Within PBEsol ΔSCF on r²SCAN geometries, the Y–vacancy complex (Y_Hf–V_O) in ordered Hf0.5Zr0.5O2 (No. 7) (polar orthorhombic phase, Hf and Zr in alternate (001) planes, charge -1, on the O site with 2 Hf at 2.12 to 2.24 Å and 2 Zr at 2.15 to 2.26 Å, atom: Y with 7 O at 2.17 to 3.03 Å, part of the defect) (remark: such values missed their lab check, which had only other elements) is found to have a core-level Y 3d binding-energy shift (relative to Y on Hf's site at charge -1) of -0.25 eV.